gaseous TaCl4(StBu), name: (tert-butanethiolato)tetrachlorotantalum | ωB97M-V//ωB97X-D3(BJ) | S(3p) character of the hole left by vertical ionisation: 74 % | Cl(3p) character of the hole left by vertical ionisation: 12 % | Ta(5d) character of the hole left by vertical ionisation: 8 % | r.m.s. radius of the orbital that loses an electron on vertical ionisation: 1.9 Å
gaseous Zn(SH)2, name: bis(sulfanyl)zinc | ωB97M-V//ωB97X-D3(BJ) | S(3p) character of the hole left by vertical ionisation: 97 % | r.m.s. radius of the orbital that loses an electron on vertical ionisation: 1.4 Å
gaseous BaS, name: barium monosulfide | ωB97M-V//ωB97X-D3(BJ) | S(3p) character of the hole left by vertical ionisation: 82 % | fraction of the vertically ionized orbital outside the occupied free-atom shells: 12 % | r.m.s. radius of the orbital that loses an electron on vertical ionisation: 1.8 Å
gaseous SrS, name: strontium monosulfide | ωB97M-V//ωB97X-D3(BJ) | S(3p) character of the hole left by vertical ionisation: 93 % | fraction of the vertically ionized orbital outside the occupied free-atom shells: 7 % | r.m.s. radius of the orbital that loses an electron on vertical ionisation: 1.5 Å
gaseous SF2, name: sulfur difluoride | ωB97M-V//ωB97X-D3(BJ) | S(3p) character of the hole left by vertical ionisation: 78 % | F(2p) character of the hole left by vertical ionisation: 21 % | r.m.s. radius of the orbital that loses an electron on vertical ionisation: 1.3 Å
gaseous CrS2, name: chromium disulfide | ωB97M-V//ωB97X-D3(BJ) (remark: spin-contaminated) | S(3p) character of the hole left by vertical ionisation: 84 % | Cr(3d) character of the hole left by vertical ionisation: 10 % | fraction of the vertically ionized orbital outside the occupied free-atom shells: 4 % | r.m.s. radius of the orbital that loses an electron on vertical ionisation: 2.0 Å
gaseous PH2(SMe), name: (methanethiolato)phosphine | ωB97M-V//ωB97X-D3(BJ) | S(3p) character of the hole left by vertical ionisation: 86 % | H(1s) character of the hole left by vertical ionisation: 12 % | r.m.s. radius of the orbital that loses an electron on vertical ionisation: 1.5 Å
gaseous Ti(OMe)3(SMe), name: (methanethiolato)trimethoxotitanium | ωB97M-V//ωB97X-D3(BJ) | S(3p) character of the hole left by vertical ionisation: 82 % | O(2p) character of the hole left by vertical ionisation: 6 % | H(1s) character of the hole left by vertical ionisation: 5 % | Ti(3d) character of the hole left by vertical ionisation: 5 % | r.m.s. radius of the orbital that loses an electron on vertical ionisation: 1.6 Å
gaseous SbH2(SMe), name: dihydrido(methanethiolato)antimony | ωB97M-V//ωB97X-D3(BJ) | S(3p) character of the hole left by vertical ionisation: 87 % | H(1s) character of the hole left by vertical ionisation: 11 % | r.m.s. radius of the orbital that loses an electron on vertical ionisation: 1.6 Å
gaseous MnS, name: manganese monosulfide | ωB97M-V//ωB97X-D3(BJ) (remark: spin-contaminated) | S(3p) character of the hole left by vertical ionisation: 92 % | fraction of the vertically ionized orbital outside the occupied free-atom shells: 5 % | r.m.s. radius of the orbital that loses an electron on vertical ionisation: 1.5 Å